First-principles data

We ran LAK on r2SCAN geometries on an O atom (neighbours Zn at 1.97 Å (which has 4 O), In at 2.06 Å (4 O), In at 2.10 Å (5 O); 2.43 Å from the defect) at an O vacancy holding one H (charge +1; as H on metal; the missing O was bonded to 2 In and 2 Zn; nearest metals Zn at 1.9 Å, In at 2.2 Å, In at 2.4 Å, Zn at 2.7 Å and Zn at 3.6 Å) in amorphous In-Zn oxide (In:Zn = 1:5) (remark: such values missed their lab check; a learned potential made the glass) and found that its ¹⁷O quadrupolar coupling constant C_Q is 4.95 MHz and its EFG asymmetry parameter η is 0.47.
When an O atom (bonded to 2 In and 2 Zn; 2.67 Å from the defect) at interstitial H (charge -1; as a hydroxyl; nearest metals Zn at 2.5 Å, In at 2.5 Å, Zn at 2.5 Å, Zn at 2.6 Å and In at 2.7 Å) in amorphous In-Ga-Zn oxide (In:Ga:Zn = 2:1:3) is calculated with HSE06 on r2SCAN geometries (remark: such values missed their lab check; a learned potential made the glass; it may ionize in a larger cell; metals trap two of the electrons, and in HSE06 such forms are almost never as stable as charge +1), the ¹⁷O quadrupolar coupling constant C_Q is -2.64 MHz.